First-principles data

The In–Ta complex (In_Hf–Ta_Hf) in monoclinic hafnium oxide (charge 0, atom: Ta with 7 O at 1.93 to 2.22 Å, part of the defect) was studied in HSE06 ΔSCF on r2SCAN geometries (remark: such values missed their lab check, which had only other elements; the frozen core may make Ta's shifts 10 to 20% too large), where its ΔE_B(Ta 4f) relative to Ta_Hf (q = +1) equals -0.33 eV.
Ta on Hf's site next to a vacancy of Hf in HfZrO4 (Pc) (polar orthorhombic phase, Hf and Zr in alternate (001) planes, charge -3, atom: Ta with 7 O at 1.97 to 2.19 Å, part of the defect) was studied in PBEsol ΔSCF on r2SCAN geometries (remark: such values missed their lab check, which had only other elements; the frozen core may make Ta's shifts 10 to 20% too large), where its ΔE_B(Ta 4f) relative to Ta_Hf (q = +1) equals -0.78 eV.